Simulation summary

Sc2HfFe9 (R-3m, #166) | DFT-r2SCAN | average Bader volume of Sc: 11.0 Å3 | average Bader volume of Hf: 15.1 Å3 | average Bader volume of Fe: 14.7 Å3
CoPdSb6 (C2/m, #12) | r2SCAN+rVV10 | average Bader volume of Co: 13.8 Å3 | average Bader volume of Pd: 19.9 Å3 | average Bader volume of Sb: 27.1 Å3
C10H14CoN4O8 (P-1, #2) | r2SCAN+rVV10 | average Bader volume of Co: 9.3 Å3 | average Bader volume of C: 8.2 Å3 | average Bader volume of O: 17.0 Å3 | average Bader volume of N: 13.6 Å3 | average Bader volume of H: 3.5 Å3
Ba4Zn3 (I4/mmm, #139) | r2SCAN+rVV10 | average Bader volume of Ba: 40.1 Å3 | average Bader volume of Zn: 36.8 Å3